SiBr$_{3}$F in Pnma
functional: DFT (r2SCAN)
shear elastic modulus: 2 GPa
Young's modulus: 5 GPa

Zn$_{32}$O$_{15}$Se$_{16}$S (1 0 3) surface in I$\bar{4}$
functional: DFT (r2SCAN)
surface energy per unit area: 0.6 J/m2